Computed values

orthorhombic Ca2NbWN5 in Cmc2_1, orthorhombic by r²SCAN => mean Bader basin volume (Ca) 12.1 Å³, mean Bader basin volume (Nb) 10.8 Å³, mean Bader basin volume (W) 11.2 Å³, mean Bader basin volume (N) 15.3 Å³
orthorhombic Mg2NiRhSb2 in Ibam, orthorhombic by r²SCAN => mean Bader basin volume (Mg) 6.3 Å³, mean Bader basin volume (Ni) 15.4 Å³, mean Bader basin volume (Rh) 21.3 Å³, mean Bader basin volume (Sb) 32.0 Å³
monoclinic K3Pu2SbTe6 in C2/m, monoclinic by r2SCAN+rVV10 => mean Bader basin volume (K) 22.6 Å³, mean Bader basin volume (Pu) 23.7 Å³, mean Bader basin volume (Sb) 25.3 Å³, mean Bader basin volume (Te) 49.0 Å³
Pd3Ag2Au4 in C2/m by r²SCAN => mean Bader basin volume (Pd) 15.7 Å³, mean Bader basin volume (Ag) 15.0 Å³, mean Bader basin volume (Au) 17.9 Å³
triclinic CaAgF6 in P-1, triclinic by r²SCAN => mean Bader basin volume (Ag) 11.1 Å³, mean Bader basin volume (Ca) 11.9 Å³, mean Bader basin volume (F) 14.6 Å³
rhombohedral Ca2Mg2Pd15 in R-3m, rhombohedral by r²SCAN => mean Bader basin volume (Ca) 13.9 Å³, mean Bader basin volume (Mg) 6.2 Å³, mean Bader basin volume (Pd) 19.0 Å³
rhombohedral SrLa2Pd9 in R-3m, rhombohedral by r²SCAN => mean Bader basin volume (Sr) 17.9 Å³, mean Bader basin volume (La) 20.8 Å³, mean Bader basin volume (Pd) 19.1 Å³
BaMg2Au3 in Cmcm by r²SCAN => mean Bader basin volume (Ba) 28.9 Å³, mean Bader basin volume (Mg) 6.6 Å³, mean Bader basin volume (Au) 34.1 Å³
monoclinic MgAu3In5 in C2/c, monoclinic by r²SCAN => mean Bader basin volume (Mg) 7.1 Å³, mean Bader basin volume (Au) 29.3 Å³, mean Bader basin volume (In) 22.6 Å³
orthorhombic K2LiGaBi2 in Ibam, orthorhombic by r2SCAN+rVV10 => mean Bader basin volume (K) 24.1 Å³, mean Bader basin volume (Li) 4.3 Å³, mean Bader basin volume (Ga) 21.4 Å³, mean Bader basin volume (Bi) 56.8 Å³
orthorhombic HfZn2Ge2 in Cmcm, orthorhombic by r²SCAN => mean Bader basin volume (Hf) 14.3 Å³, mean Bader basin volume (Zn) 14.0 Å³, mean Bader basin volume (Ge) 19.7 Å³
monoclinic RbHPO3F in P2_1/c, monoclinic by r²SCAN => mean Bader basin volume (Rb) 26.8 Å³, mean Bader basin volume (H) 1.2 Å³, mean Bader basin volume (P) 3.0 Å³, mean Bader basin volume (O) 19.3 Å³, mean Bader basin volume (F) 16.1 Å³
monoclinic InTaOBr2Cl2 in C2, monoclinic by r2SCAN+rVV10 => mean Bader basin volume (In) 27.2 Å³, mean Bader basin volume (Ta) 10.7 Å³, mean Bader basin volume (O) 14.4 Å³, mean Bader basin volume (Br) 33.1 Å³, mean Bader basin volume (Cl) 28.6 Å³
tetragonal CaAu2Ge2 in I4/mmm, tetragonal by r²SCAN => mean Bader basin volume (Ca) 14.6 Å³, mean Bader basin volume (Au) 24.2 Å³, mean Bader basin volume (Ge) 19.6 Å³
ZnBeSe2 in Cm by r²SCAN => mean Bader basin volume (Zn) 14.0 Å³, mean Bader basin volume (Be) 2.5 Å³, mean Bader basin volume (Se) 31.6 Å³
tetragonal TaMn4Ni15 in P4/mmm, tetragonal by r²SCAN => mean Bader basin volume (Ta) 12.2 Å³, mean Bader basin volume (Mn) 10.1 Å³, mean Bader basin volume (Ni) 11.6 Å³
monoclinic K2Ti2S5 in C2/c, monoclinic by r²SCAN => mean Bader basin volume (K) 20.7 Å³, mean Bader basin volume (Ti) 9.8 Å³, mean Bader basin volume (S) 31.5 Å³
Sc2PdPtSb2 in Pm by r²SCAN => mean Bader basin volume (Sc) 11.4 Å³, mean Bader basin volume (Pd) 22.9 Å³, mean Bader basin volume (Pt) 26.4 Å³, mean Bader basin volume (Sb) 27.8 Å³
CsNbCl6 in C2/c by r2SCAN+rVV10 => mean Bader basin volume (Cs) 35.6 Å³, mean Bader basin volume (Nb) 10.7 Å³, mean Bader basin volume (Cl) 29.7 Å³
NiPt8 in I4/mmm by r²SCAN => mean Bader basin volume (Ni) 9.8 Å³, mean Bader basin volume (Pt) 15.6 Å³
cubic HfFeRhSn in F-43m, cubic by r²SCAN => mean Bader basin volume (Hf) 13.2 Å³, mean Bader basin volume (Fe) 14.1 Å³, mean Bader basin volume (Rh) 19.3 Å³, mean Bader basin volume (Sn) 18.1 Å³
monoclinic BaSe2O5 in P2_1/c, monoclinic by r²SCAN => mean Bader basin volume (Ba) 24.7 Å³, mean Bader basin volume (Se) 14.6 Å³, mean Bader basin volume (O) 15.5 Å³
tetragonal Nb2VCo9 in P4/mmm, tetragonal by r²SCAN => mean Bader basin volume (Nb) 12.0 Å³, mean Bader basin volume (V) 9.0 Å³, mean Bader basin volume (Co) 11.7 Å³
rhombohedral PdPt2Ag4 in R-3m, rhombohedral by r²SCAN => mean Bader basin volume (Pd) 16.0 Å³, mean Bader basin volume (Pt) 18.4 Å³, mean Bader basin volume (Ag) 15.8 Å³